one nitrogen atom introduced into the amorphous WN structure, in one cell, at the highest saddle of the easiest endless path, with nearby atoms W 1.95, W 2.01, W 2.08, N 2.16, W 2.26 Å away, without zero-point energy
functional: RPBE on rescaled r2SCAN geometries
remark: not checked against measurements; a saddle's energy may be too low, if the glass itself settled; one hop may have a higher saddle; exchange with the host's own atoms wasn't searched, and may be easier; for H in metallic glasses such barriers are mostly above the measured ones; a learned potential made the glass
permeation activation energy EP per atom with respect to N2 gas: 2.53 eV
energy barrier to diffusion E_diff: 2.62 eV

HfO2 (polar orthorhombic Pca2₁) doped with Gd on 6.25% of the cation sublattice and charge-balanced by vacancies on 1.56% of O sites, (001) film at +1% biaxial strain, one quasi-random Hf30Gd2O63 cell, single domain, axis 1 the long one and 3 along the polarization as counted from fluorite
functional: LDA
remark: not checked against measurements
elastic modulus C44: 88 GPa
elastic modulus C55: 83 GPa
elastic modulus C66: 118 GPa

neutral loss of NH2 on electron ionization of gaseous SnH(NH2)2 (products: SnH(NH2)⁺ + NH2 + 2 e⁻)
functional: PBE0-D3(BJ)//ωB97X-D3(BJ)
remark: not checked against measurements
thermochemical onset at 0 K: 10.01 eV

the gas-phase dissociative electron attachment e⁻ + BCl2(NHMe) → BCl(NHMe) + Cl⁻
functional: ωB97M-V//ωB97X-D3(BJ)
remark: not checked against measurements
thermochemical onset at 0 K: 1.69 eV

GeI3⁻ + H dissociation channel of isolated GeHI3⁻
functional: ωB97M-V//ωB97X-D3(BJ)
remark: not checked against measurements
E_diss at 0 K: 1.26 eV

4H-SiC, Si interstitial, 4H polytype, charge -1, spin 1/2, about C1 symmetry, nucleus: Si with 4 C at 1.88 to 1.92 Å, 2.91 Å from the atom with the most spin
functional: PBEsol on HSE06 geometries
remark: this charge is never the stable one; the isotropic part lacks core polarization
²⁹Si isotropic hyperfine coupling constant: -9.02 MHz
anisotropic part b of the silicon-29 hyperfine interaction (where A∥ = a + 2b): -1.42 MHz

Au(111) with a terrace Cl density of 0.9 per nm², etch step *AuCl + *Cl → AuCl2(g) (the Au is an adatom, and takes Cl from the terrace), 1.16 nm² cell
functional: RPBE//r2SCAN+rVV10
remark: not checked against measurements
energy of reaction to the adsorbed products, desorption energy not included: -0.74 eV

gas-phase reaction P(tBu)3 → P(tBu)2 + tBu
functional: r2SCAN-D4//PBE0-D3(BJ)
bond dissociation enthalpy, ΔH_298: 185.2 kJ mol⁻¹

gaseous LuF2, name: lutetium difluoride
functional: binary-encounter-Bethe (BEB) theory on Hartree-Fock orbitals with an ωB97M-V threshold
remark: not checked against measurements; Hartree-Fock's electronic state may differ from DFT's
peak value of the total electron ionisation cross-section Q_ion: 5.91 Å²
electron energy at the ionization cross section maximum: 104 eV

rutile-structured TiO2 with Ti-site co-substitution of 1 La and 1 V per 8-f.u. supercell, lowest arrangement found, stress-free, space group P1, the ideal rutile cell's axes a ≤ b
functional: r2SCAN+rVV10
remark: not checked against measurements; the rutile cell is partly reconstructed; undoped rutile TiO2 comes out much too soft; includes local shifts around the defects
site-averaged Ti polar displacement δa: 0.031 Å
average b-axis polar displacement of titanium atoms: 0.024 Å
average c-axis polar displacement of titanium atoms: 0.056 Å

amorphous SiO2 with a surface OH density of 4.1 nm⁻², C atom (in C8H18MoN2; bonded to N and 3 C; C-N 1.45 Å, C-C 1.53 Å) of the adsorbed product of the step O-H* + O-Mo(NtBu)2(NMe2)* → (O)2Mo(NtBu)2* + HNMe2 (earlier: Mo(NtBu)2(NMe2)2 binds at O-H and loses NMe2 as HNMe2), coverage 0.69 per nm²
functional: PBEsol ΔSCF on r2SCAN+rVV10 geometries
remark: not checked against measurements; one small patch, and a learned potential made the glass; the surface is metastable, as it has a lower form; the product may have lower forms
core-level C 1s binding-energy shift (relative to C bonded to N and 3 C in gaseous Mo(NtBu)2(NMe2)2): 0.15 eV

the reaction cyclo[C(CCH2)CHCH(O)CHCHCH]* + O* → cyclo[C(CCH)CHCH(O)CHCHCH]* + OH* on Mo(111)
functional: r2SCAN+rVV10//rev-vdW-DF2
remark: the same calculation in rev-vdW-DF2 missed its lab check
activation energy Ea (reference: reactants adsorbed separately): 0.93 eV

Ir in Fm-3m, free-standing 0.84 nm diameter [100] nanowire, 15 atoms per repeat, 300 K, current along the wire
functional: r²SCAN
remark: not checked against measurements; the relaxation wasn't fully converged; magnetic here, unlike the bulk, perhaps spuriously; functionals differ widely on its moments; a lower magnetic state may have been missed
ballistic conductance for a Fermi level shift of -0.2 eV: 6.68 G₀
ballistic conductance for a Fermi level shift of -0.1 eV: 6.23 G₀
ballistic conductance for a Fermi level shift of +0.1 eV: 7.20 G₀
ballistic conductance for a Fermi level shift of +0.2 eV: 7.87 G₀

YSi in Cmcm, off-center N on Si's site
functional: r2SCAN + defect scattering theory
remark: not checked against measurements; another form has nearly the same energy
direction-averaged residual resistivity per atomic percent in the dilute limit: 71.6 μΩ cm per at.%
Δρ0,a/c in the dilute limit: 127 μΩ cm per at.%
dρ_0,b/dc (c → 0): 69.6 μΩ cm per at.%
residual resistivity increase per at.% of defects along [001], dilute limit: 18.3 μΩ cm per at.%

reaction TaI2* + H* → TaI* + HI* on Si-terminated TaSi2(10-12)
functional: harmonic transition-state theory on RPBE//rev-vdW-DF2
remark: the surface itself rearranges
log10 k_fwd (s⁻¹ per site, unit coverages) at 200 °C: 3.6
log10 k_fwd (s⁻¹ per site, unit coverages) at 300 °C: 5.3
log10 k_fwd (s⁻¹ per site, unit coverages) at 400 °C: 6.5

clean (0001) surface of ruthenium, band of the symmetric Ru-F stretch of F bonded to three Ru (one mode per cell) at the reacting site after the step MoF6 → MoF5* + F*, 1.0 nm² cell
functional: PBEsol
remark: not checked against measurements; the product may have lower forms
IR band intensity per simulation cell (electric field along the surface normal): 5.3 km/mol